According to r²SCAN on r²SCAN+rVV10 geometries, the reaction In-O + HBr → In-Br + H-O of one molecule with one In-O bond in InGaZnO₄ glass (one 2.07 Å bond taken as a low-product site, its attacked In bound to 6 O and its leaving O bound to 1 Ga and 2 In at 98° and 159° to the bond) (remark: the same calculation in r2SCAN+rVV10 missed its lab check on reaction energies; a learned potential made the glass; other bonds change too; the search is unsure in glasses with a metal; the molecule falls apart with no barrier) has a reaction energy (from the free gas and the empty glass, negative if favourable) of 0.14 eV.